Computed values

crystal	space group	theory	remark	result
C4H4N8O2	P21/c	r2SCAN with spin–orbit coupling	-	valence spin splitting 0.00 meV; valence spin splitting coefficient α 0.00 eV Å; conduction spin splitting 0.00 meV; conduction spin splitting coefficient α 0.00 eV Å
VMgN2	P2/c, #13	hybrid DFT (HSE06)	-	sizes of the largest moments within atomic spheres (V) 0.77 μB
Zr5CaBa4O15	P4/m, #83	DFT (r2SCAN)	-	distance to the next valence band 0.00 eV
Ga3Cu4MgY2	P-4m2, #115	DFT (r2SCAN)	-	shear modulus 28.1 GPa; Young's modulus 76.6 GPa; Poisson ratio 0.36; density 6.35 g/cm³; hydrostatic bulk modulus 91.9 GPa; universal anisotropy index 0.69
Ge3As2P	C2/m	hybrid DFT (HSE06)	-	computed band gap 1.09 eV
Pt5CoAs	P4/mmm, #123	DFT (r2SCAN)	-	mean Bader charge (Co) 0.85 e; mean Bader charge (Pt) -0.26 e; mean Bader charge (As) 0.43 e
Ba3Co2O8	R-3m	r2SCAN+U	-	electrons per atom (filled shells, Ba 5p) 5.9; band centre from the valence band top (filled shells, Ba 5p) -11.05 eV; electrons per atom (filled shells, Co 3d) 6.9; band centre from the valence band top (filled shells, Co 3d) -4.33 eV; electrons per atom (filled shells, O 2p) 5.0; band centre from the valence band top (filled shells, O 2p) -2.78 eV
AuLa2	Pnma, #62	DFT (r2SCAN)	-	mean Bader charge (La) 1.11 e; mean Bader charge (Au) -2.22 e
Ga5ZnCo6	Cmmm, #65	DFT (r2SCAN)	-	mean Bader charge (Co) -0.29 e; mean Bader charge (Zn) 0.25 e; mean Bader charge (Ga) 0.30 e
yttrium dititanate	Cmc2_1, #36	DFT (r2SCAN)	-	bulk over shear modulus 3.21; longitudinal sound speed 6.73 km/s; transverse sound speed 3.16 km/s; mean sound speed 3.55 km/s; Debye temperature 465 K; minimum lattice thermal conductivity 1.4 W/(m K)
VTi3C4	I4/mmm, #139	DFT (r2SCAN)	-	volume 9.8 Å³ per atom
Ni6Lu3Si2	Im-3m, #229	DFT (r2SCAN)	-	interband ε2 (0.5 eV) 91; interband ε2 (0.75 eV) 64; interband ε2 (1 eV) 31; interband ε2 (1.25 eV) 22; interband ε2 (1.5 eV) 34; interband ε2 (2 eV) 28
CdTbFrSe3	Cmcm, #63	hybrid DFT (HSE06)	4f levels left out	computed band gap 2.95 eV
CaB4O6F2	P-1, #2	DFT (r2SCAN)	-	field gradient Vzz (Ca) -1.14 ×10²¹ V/m²; field gradient's asymmetry (Ca) 0.77; quadrupole coupling size (Ca) 1.13 MHz; highest NQR line (Ca) 0.226 MHz
Ru2LiCsO8	C2/m, #12	DFT (r2SCAN)	-	magnetic moment 0.17 μB per atom
CaMgSn	P4/nmm	DFT (r2SCAN)	-	shear modulus 32.1 GPa; Young's modulus 77.1 GPa; Poisson ratio 0.20; density 3.69 g/cm³; hydrostatic bulk modulus 43.1 GPa; universal anisotropy index 0.15